Computed values

Within RPBE//r²SCAN+rVV10, the etch step *Ru + *Br → RuBr(g) (the Ru is an adatom, and takes Br from the terrace) on RuAl(110) bearing 1.0 Br per nm² on the terrace (1.00 nm² supercell) (remark: not checked against measurements; its electronic state is in doubt; r2SCAN+rVV10's magnetism here may be an artefact; the open-shell product is less sure) is found to have a reaction energy (to the separated products) of 4.23 eV and a desorption energy of the gaseous product of 4.60 eV.
the reaction cyclo[CCHCH2CHCHCHCHCH]* + O* → cyclo[CCCH2CHCHCHCHCH]* + OH* on Rh(100) was studied in RPBE//rev-vdW-DF2 (remark: not checked against measurements), where its reaction energy (each species adsorbed separately) equals -0.21 eV.
the reaction Mo(NH3)P(PF3)3* → MoP(PF3)3* + NH3* on Mo/N-terminated β-Mo2N(001) was studied in rev-vdW-DF2 (remark: this method puts whole depositions too far uphill; the program warned about an electronic state), where its reaction energy (each species adsorbed separately) equals -0.99 eV.
Within rev-vdW-DF2 on r²SCAN+rVV10 geometries, the reaction Si-O + H2 → Si-H + H-O of one molecule with one Si-O bond in amorphous Hf2Si2O5N2 (at one 1.59 Å bond picked as typical, with the attacked Si bonded to 2 O and 2 N, and the leaving O to 1 Si and 1 Hf at an angle of 171° to the bond) (remark: the same calculation in r2SCAN+rVV10 missed its lab check on reaction energies; a learned potential made the glass; the search is unsure in glasses with a metal; the attacked bond doesn't fully break) is found to have a reaction energy (from the free gas and the empty glass, negative if favourable) of 1.29 eV.
Within optB88-vdW//rev-vdW-DF2, AlH$_2$Cl_ads → AlH$_2$_ads + Cl_ads on aluminum-terminated Ni$_2$Al$_3$(10$\bar{1}$1) (remark: this method puts whole depositions too far uphill) is found to have a reaction energy (each species adsorbed separately) of -0.06 eV.
Within RPBE//rev-vdW-DF2, the reaction CHCCH(CH)O* → CHCHO* + CHC* on Ir(100) (remark: not checked against measurements) is found to have a reaction energy (each species adsorbed separately) of -0.77 eV.
Within r²SCAN+rVV10//rev-vdW-DF2, the reaction HCl* → Cl* + H* on Ru/Si-terminated CsCl-type RuSi(110) precovered with 8.2 Cl per nm² (supercell area of 0.97 nm²) (remark: not checked against measurements; the surface itself rearranges; the layer rearranges into a higher form than its reference, and a lower one may exist; the layer rearranges into a lower form than its reference; the layer has a lower arrangement that the search missed; the search may have missed a lower arrangement of the layer) is found to have a reaction energy (each species adsorbed separately) of 0.17 eV.
Al(CH$_3$)$_2$ClF* → Al(CH$_3$)ClF* + CH$_3$* on D0₂₃ ZrAl$_3$(110) (Al-terminated) was studied in RPBE//rev-vdW-DF2 (remark: this method puts whole depositions too far uphill), where its reaction energy (each species adsorbed separately) equals -0.08 eV.
The reaction WCl4* → WCl3* + Cl* (further dissociation; following WCl5 → WCl4* + Cl*; the grafted W is bonded to three Pt of the surface) on uncovered Pt(111) surface (1.07 nm² supercell) was studied in rev-vdW-DF2//r²SCAN+rVV10 (remark: not checked against measurements; its electronic state is in doubt), where its reaction energy equals 0.05 eV.
the loss of one H atom from adsorbed HCOOH to the Mo(321) surface, leaving HCOO* and H*, at a N(CH$_3$)$_2$ precoverage of 3.6 per nm² (supercell area of 1.11 nm²) was studied in RPBE//rev-vdW-DF2 (remark: not checked against measurements), where its reaction energy (each species adsorbed separately) equals -1.39 eV.
The etch step *OH + *OH → *O + H2O(g) (H2O forming from OH and a neighbouring OH; once the site has reacted with 2 HBr) on clean TiO$_2$ anatase (101) (cell area 1.16 nm²) was studied in HSE06-D3(BJ)//r²SCAN+rVV10 (remark: not checked against measurements; the initial surface may have a lower form), where its reaction energy (to the separated products) equals 1.23 eV and its reaction energy (to the adsorbed products, before desorption) equals 0.51 eV.
the loss of one H atom from adsorbed CH$_3$OH to the Ru(10$\bar{1}$5) surface, leaving CH$_3$O* and H*, at a CO precoverage of 8.9 per nm² (supercell area of 1.35 nm²) was studied in rev-vdW-DF2 (remark: not checked against measurements; the layer rearranges into a higher form than its reference, and a lower one may exist; the search may have missed a lower arrangement of the layer), where its reaction energy (each species adsorbed separately) equals -0.36 eV.